DFT results

Q: What does v2-sregTM give for BiSbAlS4I (space group Cm) (remark: doubtful)?
A: The directional harmonic mean hole mass ⟨1/mh*⟩⁻¹ is 0.832 mₑ.

Task: estimate the SG4 result for TlGa4AlP6 (space group P3m1).
Answer: directional harmonic mean hole mass ⟨1/mh*⟩⁻¹ 0.254 mₑ

Task: estimate the r2SCAN result for RaBi2O6 (space group P-31m).
Answer: directional harmonic mean hole mass ⟨1/mh*⟩⁻¹ 1.838 mₑ

Q: What does PBEsol give for strontium gallate (space group Pnma)?
A: The directional harmonic mean hole mass ⟨1/mh*⟩⁻¹ is 1.192 mₑ, the arithmetic mean of the Voigt and Reuss shear moduli is 84.54 GPa, the Hill-averaged Young's modulus is 217.1 GPa, the Poisson's ratio (Hill) is 0.284 and the polycrystalline longitudinal sound velocity is 6.669 km s⁻¹.

Task: estimate the PBEsol+SOC result for MgSiPAs (space group Cc).
Answer: directional harmonic mean hole mass ⟨1/mh*⟩⁻¹ 0.280 mₑ

Q: What does TASK give for Bi4Se4Br3Cl (space group Cm)?
A: The directional harmonic mean hole mass ⟨1/mh*⟩⁻¹ is 1.410 mₑ.

Task: estimate the BEEF-vdW result for K2Na3H5 (space group C2/m).
Answer: directional harmonic mean hole mass ⟨1/mh*⟩⁻¹ 2.394 mₑ

Task: estimate the LDA (VWN) result for LiBeP (space group P4/nmm) (uniaxial [001] strain of +1.5%, laterally clamped).
Answer: directional harmonic mean hole mass ⟨1/mh*⟩⁻¹ 0.356 mₑ

Q: What does r2SCAN give for Sr2GeSiN4 (space group I-4)?
A: The directional harmonic mean hole mass ⟨1/mh*⟩⁻¹ is 1.302 mₑ.

Task: estimate the BLYP result for Sr9P5N (space group Cm).
Answer: directional harmonic mean hole mass ⟨1/mh*⟩⁻¹ 0.863 mₑ

Q: What does N12 give for strontium tellurate (space group R-3m)?
A: The directional harmonic mean hole mass ⟨1/mh*⟩⁻¹ is 2.773 mₑ.

Task: estimate the revTPSS result for GaAl4As5 (space group I-4).
Answer: directional harmonic mean hole mass ⟨1/mh*⟩⁻¹ 0.231 mₑ

Q: What does rev-vdW-DF2 give for AuPS2 (space group Cm)?
A: The directional harmonic mean hole mass ⟨1/mh*⟩⁻¹ is 0.812 mₑ.

Q: What does PBEsol give for titanium orthosilicate (space group P63mc) (remark: doubtful)?
A: The directional harmonic mean hole mass ⟨1/mh*⟩⁻¹ is 1.781 mₑ.

Task: estimate the PBEsol result for Cs2LiInCl6 (space group P-3m1).
Answer: directional harmonic mean hole mass ⟨1/mh*⟩⁻¹ 1.806 mₑ, arithmetic mean of the Voigt and Reuss shear moduli 5.82 GPa, Hill-averaged Young's modulus 15.33 GPa, second-order elastic constant C11 27.50 GPa and second-order elastic constant C12 9.27 GPa

Task: estimate the rSCAN result for Pb2SnBr6 (space group R-3m).
Answer: directional harmonic mean hole mass ⟨1/mh*⟩⁻¹ 2.175 mₑ

Q: What does HLE17 give for CaCuN (space group P42/mmc) (remark: doubtful)?
A: The directional harmonic mean hole mass ⟨1/mh*⟩⁻¹ is 1.663 mₑ.

Task: estimate the optB88-vdW result for CaWSe4 (space group I41/a).
Answer: directional harmonic mean hole mass ⟨1/mh*⟩⁻¹ 1.044 mₑ

Q: What does mBJ give for In2SnSe5 (space group P1)?
A: The directional harmonic mean hole mass ⟨1/mh*⟩⁻¹ is 0.802 mₑ.

Task: estimate the WC result for HgZn2SeTe2 (space group Imm2) (remark: doubtful: the gap is so narrow that the bands may be inverted).
Answer: directional harmonic mean hole mass ⟨1/mh*⟩⁻¹ 0.076 mₑ

Task: estimate the r2SCAN+D3(BJ) result for AsP3Te6 (space group Cm) (remark: doubtful: the gap is so narrow that the bands may be inverted).
Answer: directional harmonic mean hole mass ⟨1/mh*⟩⁻¹ 0.146 mₑ

Q: What does rVV10 give for Ga4TeS3H4 (space group P1)?
A: The directional harmonic mean hole mass ⟨1/mh*⟩⁻¹ is 0.331 mₑ, the arithmetic mean of the Voigt and Reuss shear moduli is 10.39 GPa, the Hill-averaged Young's modulus is 25.90 GPa, the highest Γ-point phonon frequency of the simulation cell is 4271 1/cm and the Poisson's ratio (Hill) is 0.246.

Q: What does r2SCAN+D3(BJ)-ATM give for Sc2In2Ga3N7 (space group R3m)?
A: The directional harmonic mean hole mass ⟨1/mh*⟩⁻¹ is 0.609 mₑ.

Task: estimate the EV93 result for Cu2ZnCl4 (space group I-42m).
Answer: directional harmonic mean hole mass ⟨1/mh*⟩⁻¹ 2.119 mₑ